Computed values

[DFT-PBE] ordered GaTe0.5Se0.25S0.25 in Pm: average distance from the Ga site to its 4 nearest neighbors = 2.550 Å
[DFT (r2SCAN)] In3GaN4 in Pm: average distance from the Ga site to its 4 nearest neighbors = 1.998 Å